Computed values

According to DFT (r2SCAN), the (001) CaMgS₂ surface (space group Cmcm) (10.9 Å thick film) has a surface energy γ of 0.3 J m-2.
According to hybrid DFT (HSE06), the (11-20) Pd₂AgCuIn surface (space group R3m) (7.2 Å thick film) (remark: doubtful: it includes the strain energy of another functional's geometry) has a surface energy γ of 0.9 J m-2.
According to optB86b-vdW, Cd substituting for Tl in Tl2ZrBr6 (space group R-3) (1 in 8) has a calculated max. energy gap near E_F of 1.729 eV and a calculated gap between the highest occupied and lowest unoccupied levels of 0.248 eV.
According to DFT-PBEsol, YCo₃Ir₂ (space group P6/mmm) has a formation enthalpy of -0.1 eV atom⁻¹.
At the r2SCAN+D3(BJ)-ATM level, LiZrPdAl (space group F-43m) shows a calculated max. energy gap near E_F of 0.926 eV and a calculated gap between the highest occupied and lowest unoccupied levels of 0.926 eV.
At the DFT (r2SCAN) level, ruthenium at the zinc position in ZnO (zinc(II) oxide) (space group F-43m) (on 1 of 16 sublattice sites) shows a lattice parameter a of 4.582 Å, a mean dopant–neighbour distance over the 4 closest atoms of 2.113 Å and a relative change in volume per atom of 1.923 %.
According to PET-OMAD-S (machine-learned potential), germanium at the lead position (site 1 of 3) in MgPb₃Sn₂S₆ (space group P3m1) (on 1 of 9 sublattice sites) has an energy of substitution of 0.6 eV.
According to hybrid DFT (HSE06), a neutral copper interstitial defect in LaInPo₂ (space group Amm2) (relative to the pure elements, supercell of 24 atoms) (remark: doubtful: it includes the strain energy of another functional's geometry) has a defect formation enthalpy ΔH_f of 1.0 eV.